First-principles data

When the reaction C8H10N* + H2O → PhNMe2 + OH* at a full inhibitor layer of N,N-dimethylaniline (bound by PhNMe2 → C8H10N* + ½ H2; 2.0 per nm²) on pristine W(110) (1.48 nm² supercell) is calculated with RPBE//r2SCAN+rVV10 (remark: r2SCAN+rVV10 missed its lab check on layers' densities and losses), the ΔE_rxn (separated reactants → adsorbed products) is 0.47 eV, the E(separated products) − E(separated reactants) is -0.85 eV and the reaction energy for desorption of the gaseous product is -1.33 eV.
When the reaction Co(CO)3(NO) → Co(CO)2(NO)* + CO* at a full inhibitor layer of aniline (bound by aniline → C6H6N* + ½ H2; 5.4 per nm²), less one molecule per cell, on pristine Cu(111) (surface cell area 1.48 nm², p = 10 Pa) is calculated with transition-state theory on r2SCAN+rVV10 (remark: not checked against measurements; the top may be a constrained point on the way into the layer; with estimated vibrations), the activation energy of the reaction from the adsorbed state, from the local Arrhenius slope at 250 °C is 1.16 eV, the log10 of the pre-exponential factor for the reaction from the adsorbed state in s⁻¹ at 250 °C is 12.5, the log10 k_fwd (k_fwd in s⁻¹, adsorbed reactant) at 250 °C is 1.4, the log10 of the reverse rate constant in s⁻¹ at 250 °C is 10.3 and the log10 of forward reaction events per site per second at 250 °C, disregarding the reverse reaction is -9.7.
When tetrakis(tert-butoxo)hafnium adsorbed on fluorine-functionalized amorphous Al2O3 at a coverage of 7.2 F/nm² (surface cell area 2.22 nm², p = 10 Pa) is calculated with transition-state theory on optB88-vdW//r2SCAN+rVV10 (remark: not checked against measurements; includes a rearrangement of the surface; one patch of a glass that a learned potential made; the slab has a lower form), the log10 of the equilibrium site occupancy (fraction of sites) by the intact molecule at 250 °C, neglecting reactions is 0.0.
We ran optB88-vdW//r2SCAN+rVV10 on tricarbonyl(trimethylenemethane)ruthenium adsorbed on a full inhibitor layer of butylphosphonic acid (bound by BuPO3H2 + OH* → PC4H10O3* + H2O; 4.7 per nm²), less one molecule per cell, on non-crystalline Ta2O5 with 4.7 surface OH groups per square nanometer (1.27 nm² supercell) (remark: not checked against measurements; one patch of a glass that a learned potential made; the reference layer relaxed to a lower form; the slab has a lower form) and found that its molecular adsorption energy (negative if bound) is -0.89 eV.
When methoxo(methyl)bis(methylcyclopentadienyl)hafnium adsorbed on α-cristobalite SiO2(101) with 4.9 NH2 per nm² (1.63 nm² cell) is calculated with transition-state theory on HSE06-D3(BJ)//r2SCAN+rVV10 (remark: not checked against measurements; the slab has a lower form; the surface is metastable, as it has a lower form), the Arrhenius desorption activation energy of the intact molecule at 250 °C is 0.92 eV, the log10 k_des (k_des in s⁻¹) for desorption of the intact molecule at 150 °C is 7.5, the log10 k_des (k_des in s⁻¹) for desorption of the intact molecule at 250 °C is 9.7, the log10 k_des (k_des in s⁻¹) for desorption of the intact molecule at 350 °C is 11.1 and the log10 k_des (k_des in s⁻¹) for desorption of the intact molecule at 450 °C is 12.1.
When the reaction Ru(dmbd)(CO)3 → Ru(CO)3* + dmbd* (Ru(dmbd)(CO)3 = tricarbonyl(2,3-dimethylbutadiene)ruthenium) on Ru(0001), with a full layer of H in fcc hollows (1.01 nm² cell) is calculated with optB88-vdW//r2SCAN+rVV10 (remark: not checked against measurements), the ΔE_rxn (separated reactants → adsorbed products) is -0.80 eV.
When the reaction CoCp2 → Co(C5H5)* + C5H5* (CoCp2 = bis(cyclopentadienyl)cobalt) at a full inhibitor layer of butanethiol (bound by BuSH → C4H9S* + ½ H2; 6.1 per nm²) on pristine Co(0001) (1.47 nm² supercell) is calculated with rev-vdW-DF2//r2SCAN+rVV10 (remark: not checked against measurements; a surface atom is drawn up, over an unknown barrier; from a constrained structure, not a true saddle; its electronic state is in doubt), the activation barrier relative to the adsorbed state is 4.95 eV.
When the reaction O-H* + Y(MeCp)3 → O-Y(MeCp)2* + MeCpH (Y(MeCp)3 = tris(methylcyclopentadienyl)yttrium) at a full inhibitor layer of (dimethylamino)trimethylsilane (bound by SiMe3(NMe2) + H* → SiC3H9* + C2H7N; 2.5 per nm²) on amorphous HfO2 with 6.7 OH per nm² (1.19 nm² cell) is calculated with HSE06-D3(BJ)//r2SCAN+rVV10 (remark: not checked against measurements; a surface atom is drawn up, over an unknown barrier; an unconfirmed saddle; one patch of a glass that a learned potential made), the ETS − E(separated reactants) is 1.70 eV, the activation barrier relative to the adsorbed state is 2.71 eV and the change in transition-state energy on inhibition, inhibited minus uninhibited, most favourable site on each surface is 2.74 eV.
When the reaction MoCl5 → MoCl4* + Cl* at a full inhibitor layer of iodoethane (bound by EtI → C2H5* + I*; 1.7 per nm²), less one molecule per cell, on clean (100) surface of TiN (1.78 nm² supercell) is calculated with optB88-vdW//r2SCAN+rVV10 (remark: not checked against measurements; an unconfirmed saddle; its electronic state is in doubt; the inhibitors move aside, over an unknown barrier), the ETS − E(separated reactants) is -4.70 eV, the activation barrier relative to the adsorbed state is 0.96 eV and the change in transition-state energy on inhibition, inhibited minus uninhibited, most favourable site on each surface is 0.36 eV.
We ran r2SCAN+rVV10 on the reaction RuCpEt(CO)2 → RuC7H5O2* + C2H5* (RuCpEt(CO)2 = dicarbonyl(cyclopentadienyl)(ethyl)ruthenium) on disordered RuO2 adlayer on Ru(0001) with surface OH coverage of 3.8 per nm² (model of native RuOx on Ru) (1.57 nm² supercell) (remark: one patch of a glass that a learned potential made) and found that its dTS(C–O) of the bond formed in the reaction is 2.05 Å, its dTS(Ru–C) of the bond cleaved in the reaction is 2.56 Å and its lower bound on the magnitude of the imaginary vibrational frequency at the transition state is 490 cm⁻¹.
When the reaction HfCl4 → HfCl3* + Cl* at a full inhibitor layer of pyridine (bound by pyridine → C5H4N* + ½ H2; 4.2 per nm²) on pristine Pt(111) (1.67 nm² supercell) is calculated with optB88-vdW//r2SCAN+rVV10 (remark: not checked against measurements; the inhibitors move aside, over an unknown barrier), the ETS − E(separated reactants) is 1.23 eV, the activation barrier relative to the adsorbed state is 1.83 eV, the change in transition-state energy on inhibition, inhibited minus uninhibited, most favourable site on each surface is 2.45 eV and the ΔE_rxn (separated reactants → adsorbed products) is 1.23 eV.
When MoO2Cl2 adsorbed on a full inhibitor layer of (dimethylamino)trimethylsilane (bound by SiMe3(NMe2) → SiC5H14N* + ½ H2; 2.0 per nm²), less one molecule per cell, on bare tetragonal W2N(001), of the β-Mo2N type (1.46 nm² cell, gas at 10 Pa) is calculated with transition-state theory on optB88-vdW//r2SCAN+rVV10 (remark: not checked against measurements; a better pose may have been missed; its electronic state is in doubt; the slab has a lower form; with estimated vibrations), the log10 of the equilibrium site occupancy (fraction of sites) by the intact molecule at 400 °C, neglecting reactions is 0.0.